DFT results

At the HSE06 level, a neutral titanium-on-aluminum antisite (Ti_Al) (next to 4 Al, 4 Nb and 4 Ti) in Ti2NbRuAl4 (space group Pmmm, #47) (32-atom supercell) shows a density of states within about 0.4 eV of the Fermi level of 0.511 states/eV per atom.
At the PBEsol level, the (10-10) face of Nb3W2Mo4 (space group P-3m1, #164) (7.8 Å thin film) shows a surface energy of 3.39 J/m².
According to optB88-vdW, Hg substituting for Zn in SrPtZn (space group P-6m2) (1 in 8) (remark: doubtful: it includes the strain energy of another functional's geometry) has a substitution energy of 0.19 eV.
According to PBEsol+DMFT, a substitutional tungsten impurity at the titanium site (W_Ti) (7-fold site) in Ti2PdNiSi4 (space group Pm, #6) (1-in-8 replacement) has a largest lasting moment of a d shell in the paramagnet of 0.128 μB and a largest instantaneous moment of a d shell of 1.649 μB.
At the PBEsol level, Ca4H7F (space group P-43m, #215) shows a mean electron mass of 0.56 electron masses.
According to optB88-vdW, the (101) surface of RhNi4 (space group I4/m) (9.0 Å film) has a density of states within about 0.2 eV of the Fermi level of 1.677 states/eV per atom, a spin polarisation near the Fermi level of -55.75 % and a largest spin moment on one atom of 0.780 μB.
According to r2SCAN, zinc-blende indium nitride has an energy of formation of -0.08 eV per atom. In the lab, InN (P63mc) shows a formation enthalpy of -4.2 kcal/mol (298 K).
At the optB88-vdW level, the (10-11) face of PtCu6 (space group R-3m, #166) (10.4 Å thin film) shows a density of states within about 0.2 eV of the Fermi level of 0.336 states/eV per atom.
According to MS0, a nanosheet of molybdenum ditelluride has an energy of formation of -0.27 eV per atom.
According to OFR2, a substitutional zirconium impurity at the tantalum site (Zr_Ta) (site 1 of 4) in Ta15W (space group Pm-3m, #221) (1-in-30 replacement) has a density of states within about 0.4 eV of the Fermi level of 1.283 states/eV per atom.
At the r2SCAN level, a substitutional arsenic impurity at the sulfur site (As_S) in Cu2GaAlS4 (space group I-42m, #121) (1-in-16 replacement) shows a lattice constant a of 5.258 Å, a lattice constant c of 10.79 Å, a mean distance from the doped site to its 4 nearest neighbours of 2.357 Å and a change in volume per atom of 1.108 %.
According to HSE06, TiRuNiAl (space group F-43m, #216) has a density of states within about 0.4 eV of the Fermi level of 0.553 states/eV per atom.